DFT results

According to r²SCAN+rVV10, BaSrNiRh [No. 160] has a net magnetization of 0.056 T and a spin polarisation at the Fermi level of -23 %.
According to DFT-r2SCAN, Rb3AgCd2F9 [No. 164] has a net magnetization of 0.046 T and a spin polarisation at the Fermi level of -100 %.
According to DFT-r2SCAN, La3In [P63/mmc] has a net magnetization of 0.062 T and a spin polarisation at the Fermi level of 13 %.
At the r²SCAN+U level, Ba2NiPaO6 [No. 225] shows a net magnetization of 0.080 T and a spin polarisation at the Fermi level of 100 %.
At the r²SCAN+U+rVV10 level, Cs2LiTiCl6 [Immm] shows a net magnetization of 0.045 T.
At the r²SCAN+U level, LiInUCl6 [No. 163] shows a net magnetization of 0.085 T.
At the DFT-r2SCAN level, KGdTe2O8 [Cmcm] shows a net magnetization of 0.51 T.
According to DFT-r2SCAN, Ni2Ir [No. 12] has a net magnetization of 0.69 T and a spin polarisation at the Fermi level of -29 %.
According to DFT-r2SCAN, Zr8FeGa2 [No. 12] has a net magnetization of 0.004 T and a spin polarisation at the Fermi level of 1 %.
According to DFT-r2SCAN, cubic double perovskite barium gadolinium niobate has a net magnetization of 0.53 T.
According to r²SCAN+rVV10, Tl3Ac2PuSe6 [C2/m] has a net magnetization of 0.15 T.
According to DFT-r2SCAN, Rb4NaF6 [No. 167] has a net magnetization of 0.054 T and a spin polarisation at the Fermi level of -100 %.